Computed values

According to r2SCAN meta-GGA, Cr$_4$C$_3$ [Cmmm] has an energy of formation of 0.07 eV/atom.
According to r2SCAN meta-GGA, AuScO$_2$ [P6$_3$/mmc] has a shear modulus of 44 GPa and a Young's modulus of 121 GPa.
At the r2SCAN meta-GGA level, TiSi$_{17}$N$_{24}$ [Pm] shows a shear modulus of 119 GPa and a Young's modulus of 308 GPa.
At the HSE06 hybrid DFT level, Ba$_3$Al$_2$Te$_6$ [R-3c] shows a net moment of 0.00 μB/atom.
At the r2SCAN meta-GGA level, La$_6$Cu$_5$Sb$_9$ [I-4] (spin polarization neglected) shows a volume of 25.6 Å³/atom.
At the DD-r2SCANH with spin-orbit coupling level, Lu2MoO6 [C2/c] shows an excess of the least direct gap over the band gap by DD-r2SCANH of 0.00 eV.
At the r2SCAN meta-GGA level, Sr$_2$PtO$_4$ [Pbca] shows an energy of formation of -2.11 eV/atom.
According to r2SCAN+rVV10, a (101)-oriented Hg$_5$Cd$_{12}$GeSe$_6$S$_{12}$ surface [P1] has a surface energy of 0.40 J/m2.